Relaxed structures from a DFT study of the reaction S-S + H2O → S-OH + H-S of one molecule with one S-S bond in amorphous GeS2

They can include metastable forms, forms that only their symmetry keeps from distorting, and reference structures, such as a clean host or a free molecule. Many lattices were held, and may come from another functional. Learned potentials proposed many of the starting structures, and made any amorphous part.

A cell of the film after the reaction (34 Ge, 2 H, 1 O and 68 S atoms), relaxed in r2SCAN+rVV10:
105
Lattice="13.929 0.1517 0.3745 0.147 13.489 0.2666 0.3714 0.2651 14.7419" pbc="T T T"
S 8.31 0.477 0.39
Ge 8.722 6.349 0.528
Ge 6.328 1.274 0.796
S 1.196 10.793 0.882
S 12.036 2.112 0.988
S 3.112 2.815 1.043
H 7.087 10.85 1.262
S 10.018 7.819 1.594
S 4.69 5.856 1.696
Ge 2.626 6.702 1.767
O 6.237 10.685 1.758
S 13.133 8.335 2.197
S 8.316 4.992 2.271
Ge 0.867 9.429 2.601
S 1.052 0.732 2.698
S 6.496 9.374 2.747
Ge 12.786 1.046 2.808
S 1.31 5.191 2.752
S 11.824 12.608 2.805
S 5.989 1.881 2.927
S 11.851 5.001 2.888
Ge 9.99 6.197 3.125
S 2.814 8.459 3.121
Ge 13.377 6.504 3.422
S 10.686 9.784 4.269
S 8.035 12.431 4.3
H 5.106 6.99 4.436
S 4.708 11.865 4.404
S 0.413 10.578 4.471
Ge 6.649 10.682 4.537
Ge 6.13 13.561 4.476
S 3.078 2.952 4.598
S 6.441 7.126 4.555
Ge 12.223 11.353 4.593
Ge 1.314 1.615 4.736
S 11.951 1.809 4.762
S 9.626 6.707 5.273
S 13.424 3.027 5.499
S 13.304 7.16 5.553
Ge 11.313 8.134 5.605
S 5.75 1.051 6.219
S 2.002 13.336 6.247
S 5.447 4.542 6.325
S 11.666 12.407 6.501
Ge 6.245 7.985 6.601
S 7.249 9.953 6.574
Ge 3.387 3.756 6.657
S 1.912 5.425 6.88
Ge 3.748 0.479 7.013
S 4.094 8.489 6.998
S 9.546 3.82 7.832
S 11.238 8.618 7.777
Ge 11.581 10.79 8.02
Ge 3.072 6.878 8.127
S 7.406 6.866 8.15
S 4.366 12.018 8.231
S 3.159 2.244 8.278
Ge 6.046 5.119 8.378
S 13.68 10.835 9.036
S 8.304 0.446 9.055
S 11.956 0.78 9.221
S 12.754 4.415 9.293
S 1.45 7.944 9.256
Ge 8.479 2.623 9.396
S 4.31 5.769 9.587
S 10.094 11.037 9.617
Ge 10.587 4.543 9.677
Ge 13.71 12.868 9.692
S 6.451 3.438 9.775
Ge 3.09 11.771 10.021
S 9.859 6.546 10.294
Ge 10.263 13.139 10.377
S 1.522 13.419 10.358
S 1.71 4.548 10.473
Ge 2.515 9.42 10.56
S 4.54 8.656 10.955
S 9.833 3.004 11.117
Ge 13.499 4.528 11.405
S 7.436 10.147 11.701
S 4.403 12.312 11.761
S 3.743 2.186 12.145
S 12.917 2.549 12.307
S 13.015 6.51 12.306
Ge 10.797 6.709 12.312
Ge 5.271 10.307 12.25
Ge 2.691 4.132 12.412
S 1.258 9.896 12.362
S 10.548 13.198 12.511
S 10.662 8.855 12.837
S 4.315 5.545 12.951
Ge 8.309 12.937 13.449
Ge 8.586 9.408 13.493
S 10.027 5.242 13.796
S 1.095 4.341 13.974
S 1.426 0.554 14.142
Ge 3.484 1.479 14.235
Ge 14.056 2.509 14.236
Ge 2.513 9.601 14.198
S 7.391 7.707 14.334
S 4.717 9.971 14.37
S 6.81 3.525 14.459
S 2.072 7.463 14.552
S 9.083 11.095 14.794
Ge 4.884 4.523 14.866
S 5.247 13.565 15.072

A cell of the film after the reaction (34 Ge, 2 H, 1 O and 68 S atoms), relaxed in r2SCAN+rVV10:
105
Lattice="13.7177 0.3392 -0.3942 0.3244 13.7285 0.0822 -0.3886 0.0841 14.7193" pbc="T T T"
S 12.789 9.999 -0.081
S 10.043 8.034 -0.05
S 13.053 2.489 0.065
S 2.204 10.647 0.096
Ge 4.953 7.389 0.301
S 2.896 6.486 0.524
S 6.858 6.302 0.648
S 10.287 4.429 0.8
Ge 8.685 13.125 0.913
Ge 8.621 3.013 1.134
S 12.978 6.554 1.137
Ge 11.877 8.505 1.215
S 2.522 0.311 1.299
S 9.498 11.144 1.264
S 9.911 1.01 1.362
S 4.463 3.352 1.363
S 5.22 9.183 1.611
S 6.762 13.877 1.767
S 13.243 12.954 2.023
Ge 0.456 0.972 2.185
Ge 3.349 5.087 2.177
S 11.137 3.902 2.581
S 7.591 3.619 3.003
S 1.562 4.262 3.247
S 9.246 6.811 3.222
Ge 11.646 13.761 3.219
S 11.775 9.252 3.318
Ge 0.31 6.09 3.494
S 4.821 6.027 3.564
Ge 9.394 4.684 3.812
S 1.523 7.902 3.952
H 4.334 9.549 3.961
Ge 6.785 13.902 3.995
S 4.65 1.419 4.194
S 10.524 12.124 4.216
Ge 11.008 7.474 4.423
S 11.94 1.714 4.473
S 6.243 11.832 4.598
S 12.669 6.026 4.838
Ge 3.445 7.232 4.851
S 8.131 1.108 5.07
S 4.25 9.254 5.277
S 9.633 4.415 6.007
Ge 9.578 13.1 5.989
S 0.329 12.115 6.145
S 6.787 6.985 6.177
Ge 12.517 0.49 6.256
Ge 4.769 1.86 6.366
S 10.165 8.096 6.391
S 2.62 2.362 6.635
S 6.194 3.594 6.591
S 3.246 6.142 6.791
Ge 8.813 6.355 6.84
Ge 6.411 12.053 6.807
Ge 5.372 5.569 7.218
S 8.553 11.613 7.258
S 11.019 13.78 7.505
S 5.69 0.334 7.719
S 13.428 1.808 7.796
S 5.337 10.498 8.017
Ge 1.049 11.587 8.191
S 1.622 9.443 8.296
Ge 1.909 1.16 8.361
S 2.887 12.776 8.608
S 13.401 4.989 8.867
S 10.356 3.156 9.031
S 9.038 6.32 9.057
S 12.115 8.449 9.317
S 5.34 5.898 9.429
S 13.234 11.961 9.434
O 5.652 11.174 9.502
H 4.912 11.775 9.717
S 2.709 2.36 10.023
Ge 0.124 9.488 9.972
Ge 7.362 5.23 10.099
S 7.119 3.01 10.282
Ge 12.038 3.906 10.269
Ge 13.06 6.674 10.281
S 9.364 13.72 10.403
Ge 9.174 2.202 10.643
S 12.956 2.042 11.078
S 1.36 6.988 11.426
S 11.685 5.604 11.694
S 0.98 8.943 11.955
Ge 2.285 1.592 12.091
S 7.879 6.135 12.098
S 9.575 10.664 12.153
Ge 9.77 12.875 12.428
S 1.635 13.346 12.447
S 4.509 5.078 12.635
S 9.877 2.808 12.664
Ge 11.267 8.985 12.915
S 4.313 1.545 13.048
Ge 11.803 1.703 12.989
S 4.366 8.546 13.082
S 1.507 3.388 13.193
S 11.774 13.219 13.282
Ge 6.508 5.128 13.536
S 7.892 13.521 13.475
Ge 3.597 3.467 13.908
S 4.743 12.182 13.946
S 6.926 2.978 14.073
Ge 8.17 10.039 14.173
Ge 2.601 12.785 14.401
Ge 3.952 10.221 14.502

A cell of the film with the gas or its products, at a minimum along the reaction's path (34 Ge, 2 H, 1 O and 68 S atoms), relaxed in r2SCAN+rVV10:
105
Lattice="14.2272 -0.506 -0.2694 -0.4962 14.2241 -0.0402 -0.2698 -0.0432 13.937" pbc="T T T"
Ge 9.893 1.575 0.132
Ge 12.785 3.227 0.173
Ge 2.503 8.881 0.191
Ge 6.831 1.517 0.297
S 8.514 10.185 0.612
S 13.649 1.237 0.721
S 4.718 1.575 0.904
S 8.674 6.417 0.987
S -0.089 5.417 1.074
S 11.775 8.684 1.077
S 10.927 3.295 1.382
Ge 11.015 6.167 1.4
S 5.746 8.139 1.472
S 5.461 11.897 1.619
S 8.29 1.154 1.843
Ge 7.977 8.314 1.775
S 5.34 4.972 2.005
S -0.136 12.077 2.018
S 2.703 9.386 2.393
Ge 4.886 9.897 2.46
Ge 4.509 3.012 2.611
Ge 12.624 10.184 2.6
S 2.311 2.626 2.786
S 10.781 11.101 3.467
S 2.12 6.251 3.615
S 11.389 6.332 3.715
Ge 1.215 11.193 3.731
Ge 5.957 12.268 3.746
S 11.99 0.399 3.825
S 13.586 3.611 3.898
S 8.372 8.604 3.935
S 8.12 12.685 3.903
Ge 6.187 4.949 4.092
Ge 1.586 4.169 4.216
S -0.328 9.47 4.165
S 8.383 4.781 4.305
S 4.709 13.909 4.532
S 5.535 2.873 4.576
Ge 9.439 6.746 4.576
S 5.378 10.28 4.59
Ge 11.515 12.667 4.858
Ge 12.944 1.913 5.19
S 0.941 0.08 5.253
S 5.413 6.596 5.388
Ge 3.218 6.218 5.552
S 13.621 12.158 5.572
S 8.31 1.264 6.048
Ge 8.229 13.285 6.034
S 2.527 4.2 6.24
S 11.315 2.678 6.489
S 0.457 1.536 6.602
S 9.46 7.539 6.704
Ge 4.886 13.368 6.686
S 3.082 12.086 6.842
S 10.264 12.706 6.75
S 12.995 6.028 6.91
S 2.459 7.885 6.851
S 6.722 12.2 7.263
S 7.019 4.024 7.546
Ge 7.198 1.829 7.882
Ge 12.311 4.122 7.864
Ge 11.169 6.818 7.927
S 5.148 0.91 8.044
H 13.234 12.061 8.13
S 5.653 8.579 8.189
H 12.501 13.392 8.405
Ge 3.748 7.566 8.632
O 12.729 12.54 8.808
S 13.884 2.916 8.892
S 3.849 5.366 8.974
S 0.751 10.856 9.025
Ge 2.538 12.195 8.98
S 10.664 4.955 9.103
S 11.971 8.479 9.227
S 8.557 9.477 9.276
Ge 5.945 4.728 9.379
S 2.2 -0.042 9.575
S 8.486 1.42 9.688
Ge 6.872 8.222 10.009
S 4.388 11.772 10.173
S 2.659 8.382 10.393
S 7.349 6.071 10.483
S 5.233 3.019 10.649
Ge 10.295 9.019 10.587
Ge 13.857 3.615 10.996
S 0.241 11.171 10.984
Ge 0.282 13.424 11.095
S 13.226 0.001 11.161
S -0.071 6.31 11.242
Ge 4.065 9.855 11.247
Ge 7.034 1.887 11.288
S 6.022 9.045 11.891
S 10.821 10.741 11.935
S 11.884 3.204 11.971
S 9.712 7.572 12.186
S 1.334 3.179 12.324
S 6.422 0.096 12.449
Ge 0.276 1.321 13.063
S 7.769 3.102 13.066
S 1.217 13.875 13.129
S 3.244 10.568 13.191
Ge 0.508 6.611 13.353
Ge 10.028 9.369 13.511
S 2.73 6.71 13.722
S 0.078 8.778 13.679

A cell of the film with the gas or its products, at a minimum along the reaction's path (34 Ge, 2 H, 1 O and 68 S atoms), relaxed in r2SCAN+rVV10:
105
Lattice="14.2272 -0.506 -0.2694 -0.4962 14.2241 -0.0402 -0.2698 -0.0432 13.937" pbc="T T T"
Ge 10.097 1.482 -0.101
Ge 12.852 3.289 0.03
Ge 2.588 8.965 0
Ge 6.959 1.398 0.092
S 8.697 10.146 0.537
S 13.661 1.276 0.613
S 4.871 1.564 0.769
S 0.006 5.468 0.919
S 8.771 6.38 0.947
S 11.959 8.664 1.125
S 10.983 3.365 1.204
S 5.855 8.16 1.349
Ge 11.119 6.114 1.354
S 5.617 11.91 1.444
S 8.466 0.909 1.549
Ge 8.087 8.294 1.709
S 5.527 4.983 1.826
S -0.194 12.24 1.914
S 2.772 9.507 2.185
Ge 4.974 9.934 2.292
Ge 4.657 3.042 2.431
S 2.449 2.701 2.536
Ge 12.695 10.277 2.589
S 2.216 6.311 3.438
S 10.829 11.038 3.523
Ge 1.329 11.476 3.519
Ge 6.032 12.303 3.586
S 13.723 3.536 3.711
S 11.509 6.298 3.67
S 12.109 0.28 3.767
S 8.191 12.698 3.801
Ge 6.318 4.968 3.936
S 8.437 8.558 3.885
Ge 1.718 4.208 3.995
S 8.501 4.758 4.23
S -0.132 9.769 4.21
S 4.747 13.959 4.283
S 5.625 2.909 4.423
S 5.413 10.329 4.432
Ge 9.557 6.719 4.515
Ge 11.526 12.612 4.927
Ge 13.192 1.806 5.015
S 5.524 6.63 5.197
Ge 3.334 6.251 5.364
S 8.388 1.326 5.864
S 13.479 12.059 5.862
Ge 8.23 13.34 5.92
S 2.648 4.225 6.03
S 0.814 1.457 6.223
S 11.589 2.513 6.384
Ge 4.88 13.52 6.46
S 9.618 7.487 6.652
S 2.618 7.908 6.694
S 2.995 12.382 6.697
S 10.185 12.708 6.745
S 13.169 5.945 6.814
S 6.652 12.297 7.096
S -0.095 0.017 7.36
S 7.184 4.103 7.451
Ge 7.272 1.893 7.689
Ge 12.529 4.005 7.739
S 5.175 1.093 7.772
Ge 11.329 6.699 7.834
S 5.857 8.479 8.066
Ge 3.892 7.558 8.48
S 10.832 4.803 8.948
S 3.965 5.369 8.868
S 0.852 11.085 8.899
Ge 2.727 12.287 8.891
S -0.095 3.361 9.06
S 12.112 8.345 9.181
Ge 6.065 4.732 9.278
S 8.706 9.449 9.293
S 8.495 1.273 9.473
S 2.663 0.009 9.849
S 4.656 11.626 9.834
Ge 7.005 8.163 9.939
S 2.735 8.437 10.172
S 7.471 6.026 10.443
S 5.317 3.016 10.509
Ge 10.454 8.892 10.557
S 0.369 11.225 10.886
S 13.481 -0.09 11.01
Ge 7.065 1.771 11.075
Ge -0.208 4.088 11.141
S 0.108 6.273 11.084
Ge 4.179 9.845 11.064
Ge 0.639 13.427 11.218
S 12.024 3.197 11.808
S 6.079 8.976 11.789
S 11.065 10.612 11.9
H 9.544 12.64 11.926
H 8.03 12.934 12.101
S 6.268 0.043 12.227
S 9.895 7.481 12.193
O 8.908 13.34 12.15
S 1.458 3.151 12.278
S 7.92 2.93 12.836
Ge 0.348 1.332 13.009
S 3.354 10.635 12.976
Ge 0.626 6.644 13.195
S 1.315 13.912 13.297
S 0.168 8.817 13.457
Ge 10.237 9.284 13.512
S 2.845 6.79 13.581

A cell of the film with the gas or its products, at a minimum along the reaction's path (34 Ge, 2 H, 1 O and 68 S atoms), relaxed in r2SCAN+rVV10:
105
Lattice="14.2272 -0.506 -0.2694 -0.4962 14.2241 -0.0402 -0.2698 -0.0432 13.937" pbc="T T T"
Ge 6.782 1.543 0.222
Ge 9.839 1.541 0.159
Ge 2.504 8.812 0.23
Ge 12.697 3.19 0.26
S 8.49 10.161 0.561
S 13.533 1.185 0.811
S 4.666 1.668 0.771
S 8.599 6.394 0.952
S 11.719 8.611 0.978
S -0.189 5.397 1.151
Ge 10.943 6.108 1.313
S 5.715 8.183 1.447
S 10.842 3.238 1.466
S 5.416 11.945 1.604
Ge 7.946 8.302 1.747
S 8.176 1.146 1.813
S 5.346 5.039 1.897
S -0.244 12.02 2.075
S 2.701 9.4 2.408
Ge 4.482 3.09 2.487
Ge 4.877 9.94 2.453
S 2.288 2.748 2.642
Ge 12.507 10.079 2.564
S 10.659 11.029 3.388
S 2.006 6.365 3.524
S 11.381 6.283 3.617
Ge 5.907 12.327 3.73
S 13.807 8.8 3.778
Ge 1.086 11.086 3.763
S 8.347 8.552 3.911
S 8.067 12.754 3.884
S 12.618 -0.009 3.991
S 13.615 3.473 3.98
Ge 6.18 4.991 3.984
Ge 1.598 4.246 4.133
S 8.362 4.747 4.259
S 5.525 2.905 4.439
Ge 9.445 6.694 4.507
S 4.603 13.92 4.532
S 5.385 10.323 4.575
Ge 11.455 12.341 5.006
S 5.443 6.725 5.203
Ge 13.28 1.683 5.299
Ge 3.246 6.395 5.375
S 8.243 1.297 6.016
Ge 8.134 13.314 6.023
S 2.737 4.345 6.054
S 13.085 11.213 6.084
S 11.5 2.294 6.501
S 0.977 1.829 6.605
S 9.535 7.47 6.637
Ge 4.797 13.394 6.689
S 2.457 7.974 6.766
S 10.102 12.666 6.786
S 12.992 5.766 6.899
S 2.951 12.182 6.896
H 1.024 3.117 7.013
S -0.195 13.346 7.016
S 6.621 12.222 7.24
S 6.903 4.05 7.462
Ge 7.123 1.868 7.831
Ge 12.278 3.869 7.868
Ge 11.166 6.607 7.873
S 5.082 0.946 8.038
O 13.069 13.372 7.988
S 5.629 8.547 8.134
Ge 3.705 7.571 8.564
S 3.776 5.375 8.924
S 10.559 4.734 8.983
H -0.555 14.097 8.998
S 13.807 2.739 9.054
Ge 2.52 12.163 9.065
S 11.953 8.241 9.228
S 8.541 9.411 9.202
S 0.669 10.917 9.195
Ge 5.869 4.73 9.319
S 8.44 1.477 9.62
S 2.297 -0.094 9.908
Ge 6.852 8.172 9.944
S 4.416 11.662 10.144
S 7.32 6.024 10.411
S 2.617 8.347 10.351
Ge 10.252 8.872 10.515
S 5.184 3.041 10.626
Ge 13.766 3.554 11.093
Ge 7.001 1.915 11.235
Ge 4.053 9.767 11.241
S 0.356 11.063 11.212
S 13.318 -0.263 11.3
S -0.14 6.244 11.322
Ge 0.501 13.287 11.488
S 10.798 10.612 11.835
S 6.014 8.947 11.852
S 11.797 3.144 12.06
S 9.602 7.482 12.139
S 6.389 0.115 12.378
S 1.249 3.119 12.44
S 7.764 3.107 13.018
Ge 0.228 1.268 13.207
S 3.28 10.47 13.209
Ge 0.453 6.56 13.427
Ge 9.961 9.293 13.429
S 1.268 13.903 13.489
S 2.686 6.632 13.744
S 0.067 8.732 13.766

A cell of the film after the reaction (34 Ge, 2 H, 1 O and 68 S atoms), relaxed in r2SCAN+rVV10:
105
Lattice="14.2272 -0.506 -0.2694 -0.4962 14.2241 -0.0402 -0.2698 -0.0432 13.937" pbc="T T T"
Ge 2.473 8.954 0.034
Ge 9.925 1.611 0.082
Ge 12.802 3.263 0.133
Ge 6.859 1.576 0.204
S 8.611 10.215 0.7
S 13.609 1.259 0.752
S 4.743 1.677 0.788
S -0.059 5.451 1
S 8.715 6.471 1.093
S 11.89 8.734 1.199
S 10.929 3.365 1.302
S 5.761 8.214 1.42
Ge 11.061 6.249 1.506
S 5.383 11.965 1.477
S 8.295 1.26 1.776
S 5.401 5.054 1.917
Ge 7.981 8.367 1.857
S -0.301 12.27 2.062
S 2.628 9.482 2.227
Ge 4.822 9.97 2.337
Ge 4.526 3.108 2.501
S 2.331 2.726 2.651
Ge 12.586 10.307 2.744
S 2.055 6.309 3.576
Ge 1.277 11.429 3.575
Ge 5.84 12.362 3.608
S 10.714 11.037 3.679
S 11.409 6.406 3.817
S 8.005 12.751 3.779
S 12.161 0.161 3.925
S 13.592 3.484 3.855
Ge 6.201 5.014 4.025
S 8.28 8.595 4.046
Ge 1.581 4.199 4.149
S 8.387 4.804 4.324
S -0.215 9.787 4.328
S 4.553 14.009 4.337
S 5.514 2.946 4.481
S 5.254 10.383 4.472
Ge 9.434 6.765 4.645
Ge 13.129 1.736 5.179
Ge 11.405 12.549 5.169
S 5.393 6.671 5.283
H 1.001 0.677 5.396
Ge 3.209 6.257 5.482
S 8.231 1.364 5.909
Ge 8.04 13.372 5.902
S 2.546 4.231 6.161
S 13.176 11.846 6.369
S 0.737 1.47 6.454
S 11.491 2.456 6.494
Ge 4.716 13.55 6.509
S 9.506 7.489 6.794
S 2.511 7.921 6.82
S 2.843 12.398 6.78
S 9.914 12.732 6.844
S 13.046 5.903 6.951
S 6.481 12.312 7.085
S 7.066 4.124 7.542
Ge 7.148 1.911 7.759
S 5.05 1.109 7.851
Ge 12.387 3.963 7.862
Ge 11.21 6.671 7.971
S 12.835 12.953 8.045
S 5.77 8.469 8.164
Ge 3.811 7.541 8.579
S 3.857 5.348 8.938
S 0.887 10.933 9.012
O 11.911 11.965 8.995
Ge 2.657 12.28 8.983
S 10.688 4.762 9.058
S -0.252 3.276 9.162
S 8.629 9.428 9.349
Ge 5.952 4.733 9.378
S 12.017 8.277 9.351
S 8.41 1.326 9.537
H 12.521 11.39 9.508
S 2.516 0.001 9.884
S 4.593 11.657 9.922
Ge 6.925 8.176 10.038
S 2.73 8.375 10.333
S 5.226 2.998 10.601
S 7.321 6.031 10.583
Ge 10.338 8.915 10.674
S 0.212 11.217 10.935
S 0.078 6.193 11.139
S 13.367 -0.092 11.191
Ge 7.034 1.848 11.185
Ge -0.269 4.017 11.24
Ge 4.135 9.862 11.151
Ge 0.517 13.434 11.275
S 11.961 3.162 11.918
S 6.055 9.058 11.888
S 10.9 10.662 11.988
S 9.74 7.529 12.323
S 6.441 0.091 12.402
S 1.404 3.103 12.382
S 7.822 3.101 12.921
S 3.219 10.645 13.024
Ge 0.3 1.294 13.157
Ge 0.56 6.597 13.255
S 1.254 13.848 13.359
S 0.062 8.767 13.461
Ge 10.114 9.342 13.613
S 2.769 6.78 13.67

A cell of the film after the gas was taken out (34 Ge and 68 S atoms), relaxed in r2SCAN+rVV10:
102
Lattice="14.2272 -0.506 -0.2694 -0.4962 14.2241 -0.0402 -0.2698 -0.0432 13.937" pbc="T T T"
Ge 9.875 1.564 0.124
Ge 12.764 3.214 0.131
Ge 2.497 8.883 0.196
Ge 6.818 1.512 0.301
S 13.599 1.194 0.635
S 8.523 10.181 0.629
S 4.707 1.574 0.907
S -0.088 5.381 1.043
S 8.682 6.414 1.017
S 11.786 8.683 1.124
S 10.923 3.283 1.362
Ge 11.023 6.173 1.441
S 5.743 8.146 1.475
S 5.497 11.911 1.621
S 8.28 1.14 1.841
Ge 7.972 8.314 1.791
S 5.344 4.974 1.993
S -0.142 12.091 2.062
S 2.709 9.411 2.391
Ge 4.893 9.916 2.454
Ge 4.497 3.022 2.604
Ge 12.632 10.189 2.652
S 2.298 2.647 2.761
S 10.802 11.093 3.546
S 2.116 6.276 3.589
S 12.037 0.382 3.832
S 11.382 6.33 3.755
Ge 1.221 11.204 3.765
Ge 5.99 12.273 3.752
S 13.579 3.618 3.858
S 8.368 8.61 3.948
S 8.155 12.688 3.93
Ge 6.182 4.953 4.084
Ge 1.574 4.194 4.187
S -0.307 9.478 4.205
S 8.375 4.783 4.317
S 4.741 13.913 4.537
S 5.516 2.881 4.573
Ge 9.426 6.751 4.597
S 5.39 10.287 4.584
Ge 11.564 12.675 4.913
Ge 12.971 1.922 5.176
S 0.964 0.078 5.286
S 5.408 6.608 5.372
Ge 3.212 6.237 5.527
S 13.639 12.198 5.694
S 8.316 1.267 6.062
Ge 8.259 13.289 6.064
S 2.512 4.225 6.212
S 11.322 2.697 6.446
S 0.511 1.592 6.577
S 9.435 7.544 6.723
Ge 4.912 13.362 6.689
S 2.458 7.901 6.834
S 3.12 12.056 6.821
S 10.3 12.749 6.794
S 12.983 6.052 6.91
S 6.745 12.198 7.28
S 6.993 4.026 7.544
Ge 12.301 4.131 7.836
Ge 7.195 1.833 7.887
Ge 11.152 6.819 7.932
S 5.153 0.899 8.05
S 5.648 8.571 8.194
Ge 3.733 7.57 8.623
S 13.879 2.932 8.86
Ge 2.553 12.157 8.948
S 3.828 5.373 8.981
S 0.716 10.893 8.955
S 10.65 4.943 9.084
S 11.953 8.465 9.251
S 8.546 9.466 9.314
Ge 5.923 4.726 9.379
S 2.238 -0.068 9.554
S 8.48 1.439 9.699
Ge 6.855 8.205 10.02
S 4.387 11.754 10.17
S 2.621 8.407 10.364
S 7.339 6.056 10.485
Ge 10.283 8.988 10.622
S 5.212 3.02 10.653
S 0.203 11.173 10.919
S 13.281 -0.075 11.026
Ge 13.835 3.624 10.958
Ge 0.406 13.404 11.125
S -0.075 6.316 11.231
Ge 4.047 9.842 11.247
Ge 7.016 1.892 11.292
S 11.865 3.197 11.928
S 5.988 9.006 11.904
S 10.83 10.71 11.965
S 9.711 7.547 12.228
S 1.308 3.159 12.275
S 6.405 0.097 12.446
Ge 0.237 1.307 12.983
S 7.751 3.101 13.074
S 3.221 10.572 13.182
S 1.23 13.892 13.152
Ge 0.505 6.605 13.343
Ge 10.04 9.347 13.55
S 2.728 6.712 13.717
S 0.071 8.769 13.687

A cell of the film with the gas or its products, at a minimum along the reaction's path (34 Ge, 2 H, 1 O and 68 S atoms), relaxed in r2SCAN+rVV10:
105
Lattice="14.9965 0.2922 0.1177 0.3114 13.8391 -0.1146 0.1406 -0.1104 13.7035" pbc="T T T"
S 11.927 0.312 0.206
Ge 11.63 5.261 0.317
S 3.278 3.679 0.428
Ge 1.668 1.674 0.516
S 12.543 10.39 0.476
S 1.519 10.052 0.619
S 6.117 5.641 0.782
S 8.543 1.922 0.891
S 9.59 5.513 1.144
S 3.118 13.87 1.139
Ge 12.326 12.369 1.408
Ge 14.907 4.868 1.463
Ge 10.373 0.909 1.687
S 14.989 2.673 1.885
Ge 4.785 4.359 2.017
S 12.923 5.532 2.145
S 4.729 8.902 2.145
Ge 9.287 3.575 2.194
H 10.503 7.506 2.425
O 10.844 8.413 2.383
Ge 5.886 7.044 2.546
S 14.291 12.62 2.472
S 1.43 5.612 2.612
H 11.788 8.338 2.597
S 10.455 12.747 2.56
S 5.161 2.287 2.724
S 8.145 9.466 2.814
S 5.835 12.315 2.756
S 14.254 8.81 2.871
S 11.055 2.544 3.053
Ge 6.111 10.196 3.331
S 7.796 7.599 3.605
S 7.972 4.342 3.804
S 4.563 5.699 3.769
Ge 14.238 10.858 3.833
Ge 0.317 6.989 3.986
Ge 6.663 2.635 4.343
S 7.778 0.725 4.534
S 12.284 11.042 4.846
Ge 6.453 13.077 4.769
S 0.998 11.093 4.928
S 12.109 7.189 5.235
S 2.006 7.645 5.279
S 13.886 6.285 5.563
S 5.849 10.077 5.563
S 4.59 13.742 5.798
S 7.387 11.399 5.91
Ge 12.317 9.251 6.162
S 1.284 1.35 6.25
S 5.862 3.364 6.296
Ge 1.013 9.352 6.303
S 9.416 3.038 6.537
S 12.814 2.542 6.611
S 10.319 9.793 7.002
S 2.776 4.527 7.216
S 14.096 9.26 7.548
Ge 7.497 2.606 7.612
S 9.233 6.318 7.569
Ge 14.508 1.603 7.746
S 2.523 10.184 7.681
Ge 11.014 2.303 7.887
Ge 2.19 2.494 7.944
Ge 5.03 0.065 8.017
S 14.392 13.292 8.058
S 7.225 0.472 8.162
S 10.443 0.254 8.469
Ge 9.774 8.277 8.512
S 4.573 7.244 8.849
S 5.276 11.977 9.031
Ge 3.007 5.672 9.108
S 3.823 1.548 9.156
S 0.377 2.567 9.248
Ge 2.854 8.622 9.233
Ge 9.188 5.042 9.392
S 1.27 7.045 9.437
S 7.861 8.903 9.428
S 7.392 3.737 9.531
Ge 12.615 13.486 9.453
S 11.154 3.876 9.562
S 11.549 7.975 9.8
S 12.36 11.458 10.203
Ge 14.768 11.228 10.271
S 8.628 12.322 10.735
S 12.888 1.371 10.799
S 3.292 4.205 10.772
S 3.051 10.001 10.969
Ge 6.377 12.439 10.987
Ge 8.239 10.181 11.229
S 8.954 5.896 11.439
Ge 10.853 2.289 11.566
Ge 10.494 7.499 11.682
S 14.844 8.953 11.917
S 1.769 1.339 12.094
S 6.205 10.455 12.068
S 5.34 0.337 12.178
S 15.008 12.558 12.263
Ge 2.008 8.76 12.483
Ge 3.444 13.215 12.457
Ge 2.535 5.124 12.667
S 9.585 9.244 12.725
S 0.341 4.939 12.856
S 12.242 7.027 12.937
S 3.461 7.111 12.948
S 12.412 3.349 13.001
Ge 14.726 10.718 13.382
